First-principles data

amorphous InGaZnO4 (cooled at 3 K/ps), Ga atom (bonded to 5 O at 1.80 to 2.19 Å), defect-free, quenched sample 7 by r2SCAN with semicore states (remark: such values missed their lab check; a learned potential made the glass) -> quadrupole coupling C_Q of ⁷¹Ga 20.8 MHz
Ga$_2$O$_3$ with an amorphous structure, Ga atom (with a share of the trapped electrons; neighbours O at 1.93, 1.93 and 1.94 Å; nearest metal Ga at 2.46 Å; 1.14 Å from the defect) at an O vacancy (charge 0; the missing O was bonded to 3 Ga; nearest metals Ga at 1.1 Å, Ga at 1.7 Å, Ga at 2.6 Å, Ga at 3.1 Å and Ga at 3.5 Å) by r²SCAN (remark: such values missed their lab check; a learned potential made the glass) -> quadrupole coupling C_Q of ⁷¹Ga -16.2 MHz, field-gradient asymmetry η 0.54
amorphous indium gallium zinc oxide with an atomic ratio of In:Ga:Zn = 1:3:2, Ga atom (bonded to 4 O; 3.87 Å from the defect) at an O vacancy (charge +2; the missing O was bonded to 1 In, 1 Ga and 1 Zn; nearest metals In at 2.2 Å, Ga at 2.5 Å, Zn at 2.7 Å, Zn at 3.0 Å and Ga at 3.8 Å) by r²SCAN (remark: such values missed their lab check; a learned potential made the glass; includes a lasting rearrangement of the glass) -> quadrupole coupling C_Q of ⁷¹Ga -18.2 MHz, field-gradient asymmetry η 0.38